{"compound": "tetragonal NpAsSe", "space_group": "P4/nmm", "system": "V_{Np}[0], 24-atom host supercell", "method": "PBEsol", "average outward displacement of the defect's nearest neighbors [Å]": -0.027, "displacement d_max of the most displaced host atom [Å]": 0.047}
{"compound": "hexagonal MoVS2Se2", "space_group": "P-6m2", "system": "v_{V}[0], 24-atom host supercell", "method": "r2SCAN+D3(BJ)", "remark": "doubtful: the cell, or its vacuum, may be too small for this result", "average outward displacement of the defect's nearest neighbors [Å]": 0.134, "displacement d_max of the most displaced host atom [Å]": 0.651}
{"compound": "orthorhombic gadolinium aluminum oxide GdAlO3", "space_group": "Imma", "system": "V_{O}[0] (5-fold site), 40-atom host supercell", "method": "PBEsol", "average outward displacement of the defect's nearest neighbors [Å]": 0.013, "displacement d_max of the most displaced host atom [Å]": 0.040}
{"compound": "tetragonal Zr-Ni-Cu compound Zr4NiCu", "space_group": "P4/mcc", "system": "V_{Cu}[0], 24-atom host supercell", "method": "r2SCAN", "average outward displacement of the defect's nearest neighbors [Å]": -0.004, "displacement d_max of the most displaced host atom [Å]": 0.051}
{"compound": "monoclinic palladium copper telluride PdCuTe4", "space_group": "P2/m", "system": "V_{Pd}[0], 24-atom host supercell", "method": "r2SCAN", "remark": "doubtful: the cells may differ in a second way, such as a distortion that only some of them made, so their differences needn't come from the stated change", "average outward displacement of the defect's nearest neighbors [Å]": 0.267, "displacement d_max of the most displaced host atom [Å]": 0.483}
{"compound": "tetragonal calcium cobalt copper germanide CaCoCuGe2", "space_group": "I-4m2", "system": "Ge_{Cu}[0], 25-atom host supercell", "method": "PBEsol", "average outward displacement of the defect's nearest neighbors [Å]": 0.105, "displacement d_max of the most displaced host atom [Å]": 0.105}
{"compound": "CaY3Pt8", "space_group": "P3m1", "system": "neutral Y vacancy (next to 12 Pt and 4 Y), 36-atom cell", "method": "r2SCAN", "average outward displacement of the defect's nearest neighbors [Å]": -0.085, "displacement d_max of the most displaced host atom [Å]": 0.591}
{"compound": "Sc3Ir3Ge2Si", "space_group": "P31m", "system": "neutral Sc-on-Ir antisite, 27-atom cell", "method": "r2SCAN", "average outward displacement of the defect's nearest neighbors [Å]": 0.066, "displacement d_max of the most displaced host atom [Å]": 0.321}
{"compound": "ScPt2Zn", "space_group": "P4/mmm", "system": "neutral Zn-on-Pt antisite, 32-atom cell", "method": "r2SCAN", "average outward displacement of the defect's nearest neighbors [Å]": -0.002, "displacement d_max of the most displaced host atom [Å]": 0.095}
{"compound": "BaSrTe2", "space_group": "R-3m", "system": "neutral Te vacancy, 28-atom cell", "method": "r2SCAN", "average outward displacement of the defect's nearest neighbors [Å]": 0.075, "displacement d_max of the most displaced host atom [Å]": 0.102}
{"compound": "cubic Ti-Nb-Mo compound TiNbMo2", "space_group": "Fm-3m", "system": "V_{Ti}[0], 32-atom host supercell", "method": "r2SCAN", "average outward displacement of the defect's nearest neighbors [Å]": -0.100, "displacement d_max of the most displaced host atom [Å]": 0.100}
{"compound": "SnPbS2", "space_group": "Pmmm", "system": "neutral S vacancy (next to 6 Pb), 24-atom cell", "method": "r2SCAN", "average outward displacement of the defect's nearest neighbors [Å]": -0.087, "displacement d_max of the most displaced host atom [Å]": 0.094}
{"compound": "trigonal BaFeS2O8", "space_group": "P-3", "system": "V_{S}[0], 36-atom host supercell", "method": "r2SCAN", "remark": "doubtful", "average outward displacement of the defect's nearest neighbors [Å]": 0.323, "displacement d_max of the most displaced host atom [Å]": 0.338}
{"compound": "tetragonal indium gallium aluminum arsenide In2Ga2AlAs5", "space_group": "I-4m2", "system": "V_{As}[0] (next to 2 Ga and 2 In), 30-atom host supercell", "method": "r2SCAN", "average outward displacement of the defect's nearest neighbors [Å]": -0.187, "displacement d_max of the most displaced host atom [Å]": 0.822}
{"compound": "tetragonal In4GeS3", "space_group": "I4/mmm", "system": "V_{In}[0] (next to 2 Ge and 4 S), 32-atom host supercell", "method": "r2SCAN", "average outward displacement of the defect's nearest neighbors [Å]": 0.063, "displacement d_max of the most displaced host atom [Å]": 0.190}
{"compound": "NbWS3Se", "space_group": "Pm", "system": "neutral W vacancy, 36-atom cell", "method": "r2SCAN+D3(BJ)", "average outward displacement of the defect's nearest neighbors [Å]": 0.033, "displacement d_max of the most displaced host atom [Å]": 0.189}
{"compound": "orthorhombic TiNiSi", "space_group": "Pnma", "system": "V_{Si}[0], 24-atom host supercell", "method": "r2SCAN", "average outward displacement of the defect's nearest neighbors [Å]": -0.064, "displacement d_max of the most displaced host atom [Å]": 0.162}
{"compound": "rhombohedral Ti-Ta-Nb-Co compound TiTaNb2Co12", "space_group": "R3m", "system": "Ti_{Co}[0] (next to 8 Co, 3 Nb and 1 Ti), 48-atom host supercell", "method": "r2SCAN", "average outward displacement of the defect's nearest neighbors [Å]": 0.055, "displacement d_max of the most displaced host atom [Å]": 0.185}
{"compound": "tetragonal barium manganese rhodium phosphide BaMnRhP2", "space_group": "I-4m2", "system": "V_{P}[0], 25-atom host supercell", "method": "PBEsol", "average outward displacement of the defect's nearest neighbors [Å]": -0.053, "displacement d_max of the most displaced host atom [Å]": 0.103}
{"compound": "In2SnMoO8", "space_group": "Cmmm", "system": "neutral Mo-on-In antisite, 24-atom cell", "method": "r2SCAN", "average outward displacement of the defect's nearest neighbors [Å]": -0.162, "displacement d_max of the most displaced host atom [Å]": 0.228}
{"compound": "orthorhombic Mo-Rh compound MoRh2", "space_group": "Cmcm", "system": "V_{Mo}[0], 36-atom host supercell", "method": "r2SCAN", "average outward displacement of the defect's nearest neighbors [Å]": -0.020, "displacement d_max of the most displaced host atom [Å]": 0.108}
{"compound": "Y5Bi4S", "space_group": "I4/m", "system": "neutral Bi vacancy, 30-atom cell", "method": "r2SCAN", "average outward displacement of the defect's nearest neighbors [Å]": -0.007, "displacement d_max of the most displaced host atom [Å]": 0.184}
{"compound": "triclinic gold gallium telluride AuGaTe2", "space_group": "P1", "system": "Au_{Ga}[0] (next to 1 Au and 4 Te), 32-atom host supercell", "method": "rVV10", "average outward displacement of the defect's nearest neighbors [Å]": 0.023, "displacement d_max of the most displaced host atom [Å]": 0.224}
{"compound": "monoclinic Ba2CN2BrI", "space_group": "Cm", "system": "V_{Br}[0], 28-atom host supercell", "method": "PBEsol", "average outward displacement of the defect's nearest neighbors [Å]": -0.017, "displacement d_max of the most displaced host atom [Å]": 0.209}